Calculated properties

- potassium copper cobalt hydride (K<sub>2</sub>CuCoH<sub>6</sub>) (P-3m1), (11-20) slab, 5.6 Å film: r2SCAN E<sub>vac</sub> − E<sub>CBM</sub> 1.14 eV